Simulation summary

Formula  Case  Functional  Remark  Result
TiN (100), bare  reaction WCl5 → WCl4* + Cl* at a full inhibitor layer of acetylacetone (enol) (bound by Hacac → C5H7O2* + ½ H2; 3.4 per nm²), less one molecule per cell,, 1.78 nm² cell, gas at 10 Pa  transition-state theory on rev-vdW-DF2//r²SCAN+rVV10  not checked against measurements; from a constrained structure, not a true saddle; its electronic state is in doubt; with estimated vibrations  log10 of the backward rate constant (s⁻¹) at 400 °C 2.7
beta-Si$_{3}$N$_{4}$ (0001) with 6.0 OH and 6.0 NH groups per nm²  reaction O-H* + HfCl4 → O-HfCl3* + HCl, 1.50 nm² cell, gas at 10 Pa  transition-state theory on r²SCAN+rVV10  this method missed its lab check on sticking probabilities; a lower path may exist; the slab has a lower form  log10 of the backward rate constant (s⁻¹) at 250 °C 8.3; decadic logarithm of the reaction probability per incident molecule at 250 °C -6.5
clean W(110) surface  reaction Mo(NtBu)2(NMe2)2 → Mo(NtBu)2(NMe2)* + NMe2* (Mo(NtBu)2(NMe2)2 = bis(tert-butylimido)bis(dimethylamido)molybdenum) at a full inhibitor layer of trimethoxy(propyl)silane (bound by Si(nPr)(OMe)3 → SiC5H13O2* + CH2O* + ½ H2; 2.0 per nm²), 1.48 nm² cell, gas at 10 Pa  transition-state theory on rev-vdW-DF2//r²SCAN+rVV10  not checked against measurements; a product has no bond to the surface, and might desorb; the inhibitors move aside, over an unknown barrier; with estimated vibrations  log10 of the backward rate constant (s⁻¹) at 250 °C -3.5
clean Ru(0001) surface  reaction HfCp(NMe2)3 → C11H22HfN3* + H* (by C-H scission; HfCp(NMe2)3 = (cyclopentadienyl)tris(dimethylamido)hafnium) at a full inhibitor layer of ethanol (bound by EtOH → C2H5O* + ½ H2; 5.7 per nm²), 1.57 nm² cell, gas at 10 Pa  transition-state theory on r²SCAN+rVV10  not checked against measurements; a product has no bond to the surface, and might desorb; an unconfirmed saddle; the inhibitors move aside, over an unknown barrier; with estimated vibrations  log10 of the backward rate constant (s⁻¹) at 250 °C 12.2